Simulation summary

[r2SCAN on r2SCAN+rVV10 geometries] clean (111) surface of platinum, surface Pt atom (bonded to 9 Pt, and to Hf of the adsorbate; 0.1 Å above the adsorbate-free surface's top heavy atom; one of 2 alike) beside the adsorbed product of the step Hf(NMe2)4 → Hf(NMe2)3* + NMe2*, at a coverage of 0.94/nm² (remark: the program warned about the relaxation's electronic state; the product may have lower forms): ground-state q_Bader(Pt) = -0.26 e, net Bader charge of the core-ionized platinum atom, core-hole charge included = -0.16 e